Computed values

According to HSE06 on r2SCAN geometries, an O atom (neighbours Zn at 1.90 Å (which has 4 O), In at 2.07 Å (5 O), In at 2.08 Å (4 O); 2.48 Å from the defect) at an O vacancy holding two H (charge +1; as two H on metals; the missing O was bonded to 2 In and 1 Ga; nearest metals Ga at 1.7 Å, In at 2.0 Å, In at 2.4 Å, Ga at 3.3 Å and Zn at 3.9 Å) in InGaZnO4 (amorphous, low density, 4.75 g/cm³) (remark: a learned potential made the glass; the structure isn't a minimum in HSE06; this form is never the stable one in HSE06) has a ¹⁷O isotropic hyperfine coupling constant of -35.7 MHz, a smallest-magnitude ¹⁷O A-tensor principal component of -27.1 MHz, a ¹⁷O hyperfine coupling A_yy (intermediate-magnitude principal value) of -27.8 MHz and a largest-magnitude ¹⁷O A-tensor principal component of -52.3 MHz.